{"compound": "amorphous InGaZnO₄ with a low mass density of 5.53 g cm⁻³", "system": "O atom (bonded to 3 In; 2.79 Å from the defect) at interstitial H (charge -1; as H on metal; nearest metals Zn at 1.6 Å, Ga at 2.0 Å, Zn at 3.0 Å, Zn at 3.1 Å and In at 3.2 Å)", "method": "HSE06 on r²SCAN geometries", "remark": "such values missed their lab check; a learned potential made the glass; usually not the lowest form at this charge", "¹⁷O QCC (C_Q) [MHz]": 3.33}